Compound; Space group; System; Theory; Density of states within about 0.4 eV of the Fermi energy [states/eV per atom]
Pt5InBi; P4/mmm; substitutional tin on the bismuth site, 1 out of 4; PBEsol; 0.392